Simulation summary

Calculations on trimethyl(pyrrolidino)silane adsorbed on α-cristobalite SiO2(101) with 2.4 OSiMe3 and 2.4 OH per nm² (coverage 0.61 per nm², intact) with r2SCAN+rVV10 (remark: distant slab atoms move, so it may depend on the cell's size; one of several forms of this termination) yield a net Bader charge on the adsorbate of 0.00 e and a vacuum level shift on adsorption of 0.13 eV. With HSE06-D3(BJ) on r2SCAN+rVV10 geometries, we obtain for an AbA-BaB-stacked bilayer of Janus H-WSTe (S-W-Te, bottom to top) on WSe$_2$ (sites lettered from the bottom, anions in capitals, strained to a common lattice) (remark: not checked against measurements) an electrostatic potential step (vacuum above minus below) of 1479.4 mV. Calculations on a single gas-phase pair of neutral K and Ba atoms (lowest electronic state found, the interaction energy over the bare nuclei's repulsion) with scalar-relativistic r2SCAN (remark: not checked against measurements) yield a screening function (0.6 Å apart) of 0.0403, a screening function (0.7 Å apart) of 0.0285, a screening function (0.8 Å apart) of 0.0211, a screening function (0.9 Å apart) of 0.0161, a screening function (1 Å apart) of 0.0124 and a screening function (1.1 Å apart) of 0.00948. With DFT-r2SCAN, we obtain for an In atom (bonded to 6 O; 3.64 Å from the defect) at an O vacancy holding one H (charge -1; as H on metal; the missing O was bonded to 2 In and 2 Zn; nearest metals In at 1.7 Å, Zn at 1.9 Å, Zn at 2.0 Å, Zn at 2.6 Å and Zn at 3.3 Å) in amorphous In-Ga-Zn-O (In:Ga:Zn = 1:1:2) (remark: such values missed their lab check, which had only other elements; a learned potential made the glass; it may ionize in a larger cell; metals trap two of the electrons, and in HSE06 such forms are almost never as stable as charge +1; includes a lasting rearrangement of the glass) a quadrupole coupling C_Q of ¹¹⁵In of 139 MHz and a field-gradient asymmetry η of 0.63. Calculations on the reaction Al(C2H5)3Cl* + CoCl* → Al(C2H5)2Cl* + Co(C2H5)Cl* on Al/Co-terminated CoAl(110) with optB88-vdW//rev-vdW-DF2 (remark: this method puts whole depositions too far uphill; the program warned about an electronic state) yield a reaction energy (each species adsorbed separately) of -0.50 eV. Calculations on the C$_\text{Hf}$ defect in baddeleyite-type HfO$_2$ (charge -4, C relaxed off the site, like an interstitial beside a vacancy, no free-carrier scattering, averaged over directions) with r2SCAN + T-matrix and Boltzmann transport (remark: this method missed its lab check on dopants that give free carriers; the defect's scattering is probably a little low; the host's anharmonic force constants fit less well than usual) yield a threshold defect concentration (lowering the lattice thermal conductivity at 300 K by 10%) of 1.6e+19 cm⁻³ and a threshold defect concentration (lowering the lattice thermal conductivity at 300 K by 50%) of 2.3e+20 cm⁻³. Calculations on the formation of CH$_3$COOH and SiH(SiH$_3$)$_2$(OSiH$_3$) from CH$_3$C(O)OOH and SiH(SiH$_3$)$_3$ in aqueous solution (undissociated molecules at 1 mol/L in pure water, no explicit solvent) with r2SCAN-D4/SMD//B3LYP-D4 (remark: checked against only a few measurements) yield a Gibbs energy of reaction at 25 °C of -458.5 kJ/mol. With DFT-r2SCAN, we obtain for an H atom (neighbours Ga at 1.58 Å (which has 4 O); nearest O at 2.56 and 2.61 Å; H at 2.16 Å) at an O vacancy holding two H (charge 0; as two H on metals; the missing O was bonded to 2 Ga and 1 Zn; nearest metals Ga at 1.9 Å, Zn at 1.9 Å, Ga at 2.2 Å, Ga at 2.8 Å and In at 3.6 Å) in amorphous In-Ga-Zn-O (In:Ga:Zn = 2:1:1) (remark: such values missed their lab check, which had only other elements; a learned potential made the glass; includes a lasting rearrangement of the glass) a quadrupole coupling C_Q of ²H of 0.071 MHz and a field-gradient asymmetry η of 0.10. With DFT-r2SCAN, we obtain for La,Ge-codoped polar orthorhombic (Pca2_1) Hf$_{0.5}$Zr$_{0.5}$O$_2$ with La on 12.5% and Ge on 6.25% of the cation sites and compensating vacancies on 3.12% of the O sites (stress-free, one quasi-random Hf13Zr13La4Ge2O62 cell) (remark: not checked against measurements) a mean optical permittivity of 4.71. Calculations on an O atom (bonded to 1 H at 0.97 Å and 1 Hf at 1.93 Å with an angle of 124°; 1.4 Å into the amorphous HfO2 from the interface) in a stack of a-HfO$_2$-coated MoS$_2$ monolayer with r2SCAN ΔSCF on HSE06+D3(BJ) geometries (remark: atoms' shifts narrowly missed their lab check; one small model of the interface) yield a core-level O 1s binding-energy shift (relative to the mean line inside the amorphous HfO2) of 0.14 eV. With rev-vdW-DF2, we obtain for substitutional Cl at the Si site 2.6 Å below the Si-terminated (011) surface of MnP-type RhSi (axes b < a < c) (remark: this method missed its lab check on pure metals) a substitution energy (Cl taken from gaseous HCl minus ½ H2, Si returned to solid Si) of 3.93 eV and a segregation energy (from the like site 4.2 Å deep, negative if this site is favored) of 0.60 eV. With optB88-vdW//rev-vdW-DF2, we obtain for AlClF* dissociation to AlF* + Cl* on the IrAl(110) surface exposing both Al and Ir (remark: this method puts whole depositions too far uphill) a reaction energy (each species adsorbed separately) of 0.36 eV. With rev-vdW-DF2//r2SCAN+rVV10, we obtain for the reaction Zn(C2H5)2(g) → ZnC2H5* + C2H5* (dissociative adsorption; ZnC2H5 goes to the P atom and C2H5 to the In atom) at two bonded surface atoms (bare In and bare P) on clean InP(111)A-2×2 (1.80 nm² cell) (remark: r2SCAN+rVV10 missed its lab check on barriers) an activation barrier (from the adsorbed state) of 0.20 eV, a transition-state energy (relative to the separated reactants) of -0.36 eV, a reverse barrier of 1.36 eV and an overall barrier (largest rise from any state to a later one) of 0.20 eV. Calculations on MoF$_6$ on the bare tungsten (110) surface (coverage 0.88 per nm², reacted: split into MoF4 (on W) and 2 × F (on W), 2 Mo-F bonds opened) with vdW-DF2 (remark: the same calculation in r2SCAN+rVV10 missed its lab check; other products may be lower) yield a reactive adsorption energy from the gas (negative if exothermic) of -4.86 eV. With HSE06-D3(BJ)//r2SCAN+rVV10 with a CCSD(T) cluster correction, we obtain for the reaction GeCl2(g) + H* → GeHCl2* (insertion in a surface bond) at a surface Ge atom next to Si on 2×1-reconstructed silicon (001) surface passivated with hydrogen (2.36 nm² cell) (remark: not checked against measurements) an adsorption energy before reaction (negative if bound) of -0.61 eV and a reaction energy (from the separated reactants to the product) of -1.19 eV. Calculations on the etch step (*Si)3Si(CH3) + HF(g) → (*Si)3SiF + CH4(g) (HF replacing CH3) on Si(111), with one CH3 on each top Si atom (1.15 nm² cell) with transition-state theory on r2SCAN+rVV10 (remark: this method missed its lab check on barriers) yield a log10 of the rate of crossing the barrier in s⁻¹ (from the gas at 1 Torr, per free site, 25 °C) of -26.7, a log10 of the rate of crossing the barrier in s⁻¹ (from the gas at 1 Torr, per free site, 250 °C) of -13.9, a log10 of the rate of crossing the barrier in s⁻¹ (from the gas at 1 Torr, per free site, 600 °C) of -7.0 and a log10 of the rate constant of crossing the barrier in s⁻¹ (from the adsorbed state, 25 °C) of -20.1. Calculations on a Tc dopant on a Ga site in InGaZnO4 (P2/m) (Ga and Zn ordered in rows, charge +3, spin 1/2, about Cs symmetry, nucleus: Tc with 5 O at 1.76 to 2.11 Å, part of the defect and with the most spin) with r2SCAN on HSE06 geometries (remark: transition-metal guests' couplings missed their lab check; the orbital term is left out, and may be large) yield an axial ⁹⁹Tc hyperfine coupling b (A∥ = a + 2b) of -116 MHz. With rev-vdW-DF2, we obtain for the reaction CH$_3$NHCH(a) → CH$_3$NHC(a) + H(a) on δ-Ni$_2$Si(100), Ni termination, b < a < c axis convention (remark: not checked against measurements) a reaction energy (each species adsorbed separately) of 0.37 eV. Calculations on the SnS monolayer (SnS structure type) (at -2% strain along the zigzag axis with the other axis held, in a form with the polar displacement turned along the zigzag axis, on the polar form's lattice) with DFT-r2SCAN (remark: not checked against measurements) yield an energy relative to the polar form of 223.85 meV per 4-atom cell. Calculations on the Si$_\text{i}$ defect in C (Fd$\bar{3}$m) (charge -1, 1 unpaired electron, no free-carrier scattering, 1e20 defects/cm³) with r2SCAN + T-matrix and Boltzmann transport (remark: this method missed its lab check on dopants that give free carriers; leaves out scattering by the defect's spin or reorientation) yield a mean phonon-defect scattering rate from the force-constant change alone (4 THz) of 0.61 ns⁻¹, a mean phonon-defect scattering rate from the force-constant change alone (6 THz) of 4.6 ns⁻¹, a mean phonon-defect scattering rate from the force-constant change alone (8 THz) of 100 ns⁻¹, a mean phonon-defect scattering rate from the force-constant change alone (12 THz) of 52 ns⁻¹, a mean phonon-defect scattering rate from the force-constant change alone (16 THz) of 150 ns⁻¹ and a mean phonon-defect scattering rate from the force-constant change alone (24 THz) of 130 ns⁻¹. With PBEsol on HSE06 geometries, we obtain for the V$_\text{Ga}$-V$_\text{N}$ complex in wurtzite GaN (charge +3, spin 3/2, about Cs symmetry, nucleus: Ga with 4 N at 1.93 to 1.95 Å, 1.94 Å from the atom with the most spin, mean of 2 alike) (remark: a state with opposed spins is lower; the ground state is unsure) a quadrupole coupling eQVzz/h of ⁶⁹Ga of 10.7 MHz and a net spin on the atom (in its Voronoi cell) of -0.001 electrons. With PBEsol + Boltzmann transport, we obtain for L12 Al$_3$Sc (Pm$\bar{3}$m) (remark: the same calculation in r2SCAN missed its lab check) a phonon-limited resistivity at 295 K of 6.18 μΩ cm, a phonon-limited resistivity at 373 K of 8.26 μΩ cm and a phonon-limited resistivity at 673 K of 16.2 μΩ cm. Calculations on PtPb4 (P4/nbm) (r2SCAN structure) with DFT-HSE06 yield a product ρλ of resistivity and mean free path (constant mean free path, along a) of 15.9 ×10⁻¹⁶ Ω m², a product ρλ of resistivity and mean free path (constant mean free path, along c) of 14.2 ×10⁻¹⁶ Ω m² and a product ρλ of resistivity and mean free path (constant mean free path, from the conductivity's mean over directions) of 15.3 ×10⁻¹⁶ Ω m². With HSE06 on r2SCAN geometries, we obtain for an O atom (bonded to 2 In and 2 Zn; 3.88 Å from the defect) at an O vacancy holding one H (charge +1; as H on metal; the missing O was bonded to 1 In and 2 Zn; nearest metals Zn at 1.9 Å, In at 2.1 Å, Zn at 2.4 Å, Zn at 3.0 Å and Zn at 3.0 Å) in amorphous In-Ga-Zn-O (In:Ga:Zn = 1:3:6) (remark: such values missed their lab check; a learned potential made the glass; the sign means little, as η is near 1) a quadrupole coupling C_Q of ¹⁷O of -2.52 MHz.